With HSE, we obtain for GaSbO4 [P-421m] a calculated least direct gap of 3.09 eV and a calculated band gap with spin-orbit coupling of 3.09 eV.
With r²SCAN, we obtain for WBe2BaN4 [P31c] a magnetic moment of 0.00 μB per atom.
With r²SCAN, we obtain for the (0001) surface of Ta3Mo2Si2N8 [P63/mmc] a surface energy of 0.05 J/m².
With band alignment in G0W0 (on r²SCAN's bands), we obtain for an orthorhombic CdP2(1 0 0) slab an ionisation energy by G0W0 of 5.45 eV and an electron affinity by G0W0 at the most stable face of 3.30 eV.